Simulation summary

PET-OMat-S (machine-learned potential) run on CaCl4I2RbV in C2 finished: formation energy from the elements = -1.73 eV per atom
MS-B86bl run on Mg6O8Ti in Fm-3m, Na dopant on a Mg site, substituted fraction x = 1/24 (remark: doubtful: it includes the strain energy of another functional's geometry) finished: substitutional energy = 4.36 eV
optB86b-vdW run on Ru3GeSi2 in P4/mmm, neutral Ru-on-Si antisite, 24-atom cell, from the pure elements (remark: doubtful: it includes the strain energy of another functional's geometry) finished: ΔEf = 2.75 eV
DFT (r2SCAN) run on P3YZn3 in P63/mmc, neutral missing Zn atom (4-fold site), simulation box of 42 atoms (remark: doubtful: the cells may differ in a second way, such as a distortion that only some of them made, so their differences needn't come from the stated change) finished: calculated widest DOS gap near the Fermi level EF = 0.411 eV
rev-vdW-DF2 run on Cu3NiAl6 in Amm2 (remark: doubtful: it includes the strain energy of another functional's geometry) finished: formation energy referenced to the I4/mmm phases of Ni2Al3 and Cu2Al3 = 16.00 meV atom⁻¹
r²SCAN+rVV10 run on Sr2FeNbO6 in P21/c (remark: not the ground state) finished: maximum local spin moment = 4.064 μB
DFT (PBEsol) run on F6FrRu in R-3m, neutral F self-interstitial, pure-element reservoirs, 24-atom supercell finished: ΔEf = 1.07 eV
DFT (PBEsol) run on Zr6CrN7 in R-3m, neutral Cr-on-Zr antisite (site 3 of 3), 42-atom cell (remark: doubtful: it relaxed to a cell whose proportions differ from the given one's by over 8%) finished: DOS near EF (about ±0.4 eV) = 0.339 states/eV per atom, electron spin polarization in an energy window around EF = -4.15 %, net spin magnetic moment per cell = 8.394 μB, maximum local spin moment = 2.139 μB
WC run on (11-20)-oriented AgCu5Ni surface in R3m, film 6.5 angstroms in thickness (remark: doubtful: it includes the strain energy of another functional's geometry) finished: surface energy = 2.01 J m-2
WC run on AuTa, (101) surface slab, slab thickness ca. 8 Å, Miller indices {221} referred to the underlying cubic lattice finished: workfunction = 4.27 eV
DFT (r2SCAN) run on BiTe3Y4 in I4/mmm finished: cell length a = 6.202 angstrom, cell length c = 12.42 angstrom, crystal density = 6.586 g/cm3, average nearest-neighbour interatomic distance = 3.101 angstrom, shortest nearest-neighbor distance = 3.101 angstrom
DFT (r2SCAN) run on ordered In3Se1.5S2.5 in R3m, Cd dopant on an In site (next to 4 S), substituted fraction x = 1/12 finished: DOS near EF (about ±0.4 eV) = 0.253 states/eV per atom
PET-OMat-S+D3(BJ) (machine-learned potential) run on Hg2Se3Te2Zn3 in Cm, Mg dopant on a Zn site (site 1 of 3), substituted fraction x = 1/9 finished: substitutional energy = -0.80 eV
DFT (PBEsol) run on CsRbAuP in P21/m, neutral P vacancy, 32-atom cell, from the pure elements finished: ΔEf = 2.60 eV
DFT (PBEsol) run on (11-20)-oriented Cl6NbRb surface in R-3m, film 14.4 angstroms in thickness finished: surface energy = 0.03 J m-2
r²SCAN+D3(BJ) run on Hf2Pt2S3Se5 in P3m1, Sc substituting for Hf (site 2 of 2), 1 in 8 finished: cell length a = 3.684 angstrom, cell length c = 22.49 angstrom, average nearest-neighbor distance at the 6-coordinate dopant site = 2.618 angstrom, lattice volume change on a per-atom basis = -1.865 %
vdW-DF run on SnMoS4 in Cm finished: volume per atom = 22.5 A^3/atom
DFT (PBEsol) run on InIr4Sb3Sr2 in C222, Ga dopant on a Sb site (4-fold site), substituted fraction x = 1/9 finished: substitutional energy = 0.21 eV
DFT (PBEsol) run on (110)-oriented Nb2RuTe4 surface in C2/m, film 3.5 angstroms in thickness finished: DOS near EF (about ±0.2 eV) = 1.519 states/eV per atom
DFT (PBEsol) run on (010)-oriented AsNiSc2 surface in Amm2, film 3.7 angstroms in thickness finished: workfunction = 3.32 eV
DFT (PBEsol) run on ordered Sc0.5Al0.5N in R3m, neutral missing Sc atom (site 1 of 2), simulation box of 32 atoms finished: calculated widest DOS gap near the Fermi level EF = 1.881 eV, calculated occupied-unoccupied gap = 0.195 eV
DFT (r2SCAN) run on BiMg5Rh6 in Cmmm finished: volume per atom = 15.3 A^3/atom
DFT (r2SCAN) run on MgS2Te2Zn3 in P3m1, neutral missing Mg atom (next to 1 S and 3 Te), simulation box of 48 atoms finished: calculated occupied-unoccupied gap = 0.000 eV
DFT (r2SCAN) run on BaCu4P2 in R-3m, Pb dopant on a Cu site (6-fold site), substituted fraction x = 1/16 finished: DOS near EF (about ±0.4 eV) = 0.216 states/eV per atom
PET-MAD-S 1.6 (machine-learned potential) run on As2Ni4Sc in P42/mnm finished: volume per atom = 13.2 A^3/atom
DFT (r2SCAN) run on Sc3NbO in R-3m, Sn substituting for Nb, 1 in 7 finished: substitutional energy = -3.45 eV
DFT (r2SCAN) run on In4La3Y in P4/mmm, neutral missing Y atom, simulation box of 32 atoms finished: DOS near EF (about ±0.4 eV) = 0.736 states/eV per atom
DFT (LDA) run on (10-11)-oriented AlB2-type B2Cr surface in P6/mmm, film 9.6 angstroms in thickness (remark: doubtful: it includes the strain energy of another functional's geometry) finished: surface energy = 1.58 J m-2
DFT (LDA) run on ScZrTaO6 in P42nm finished: average electron effective mass = 1.34 m0
r²SCAN+rVV10 run on Cr2NbSe6 in C2/m finished: volume per atom = 21.3 A^3/atom
AK13 run on Mg2SSe4Zn3 in P1 finished: hole effective mass (harmonic mean over directions) = 0.596 m0
DFT (PBEsol) run on (100)-oriented CaInMg surface in P4/nmm, film 4.4 angstroms in thickness finished: DOS near EF (about ±0.2 eV) = 0.759 states/eV per atom